Computed values

DFT-r2SCAN predicts that rhombohedral Nb3HfCa4N8 in R-3m has a formation energy of -1.5 eV/atom.
DFT-r2SCAN gives tetragonal Ni15Co4Ge in P4/mmm a formation energy of 0.0 eV/atom.
r2SCAN+U gives Cs2RbCu2F7 in I4/mmm a formation energy of -2.5 eV/atom.
r2SCAN+U predicts that tetragonal MnSrF4 in I4/mcm has a formation energy of -3.6 eV/atom.
DFT-r2SCAN gives monoclinic Mg3Mo2O10H2 in P21/c a formation energy of -2.3 eV/atom.
DFT-r2SCAN predicts that orthorhombic Al4Ga2Sr in Cmmm has a formation energy of -0.2 eV/atom.
DFT-r2SCAN gives hexagonal GaMo2B in P63/mmc a formation energy of -0.3 eV/atom.
r2SCAN+rVV10 predicts that orthorhombic PtBiTe in Pmn21 has a formation energy of -0.4 eV/atom.
r2SCAN+rVV10 gives Rb2Pu2TiS6 in C2/m a formation energy of -1.8 eV/atom.
DFT-r2SCAN gives tetragonal Bi3InRh4Sr2 in P-4m2 a formation energy of -0.5 eV/atom.
r2SCAN+U predicts that triclinic Li3Mn2HP4O14 in P1 has a formation energy of -2.4 eV/atom.
r2SCAN+rVV10 gives AuInTe2 in Pbcn a formation energy of -0.3 eV/atom.
DFT-r2SCAN predicts that cubic SnPdNiHf in F-43m has a formation energy of -0.6 eV/atom.
r2SCAN+rVV10 gives Gd7RuI12 in R-3 a formation energy of -1.4 eV/atom.
DFT-r2SCAN predicts that tetragonal Ga4AgSc5 in P4/mmm has a formation energy of -0.6 eV/atom.
DFT-r2SCAN gives orthorhombic Ru3W in Pmmn a formation energy of 0.0 eV/atom.
DFT-r2SCAN gives monoclinic Pd7Y3Ge4 in C2/m a formation energy of -0.9 eV/atom.
r2SCAN+U gives orthorhombic Ba4La4Cu4O18B3 in Pmm2 a formation energy of -2.7 eV/atom.
r2SCAN+rVV10 gives orthorhombic Bi3In3Sr2 in Pmmm a formation energy of -0.5 eV/atom.
DFT-r2SCAN predicts that BaHg2 in P6/mmm has a formation energy of -0.6 eV/atom.
DFT-r2SCAN predicts that tetragonal Pt4TiCa2Ge3 in P-4m2 has a formation energy of -0.9 eV/atom.
DFT-r2SCAN gives monoclinic MoK2O4 in C2/m a formation energy of -2.3 eV/atom. As measured, MoK2O4 (C2/m) has a formation enthalpy of -1498.7 kJ/mol (298 K).
r2SCAN+rVV10 gives orthorhombic AgCsH2Cl4 in I222 a formation energy of -1.1 eV/atom.
r2SCAN+rVV10 gives tetragonal MgYLa2O in P4/mmm a formation energy of -1.3 eV/atom.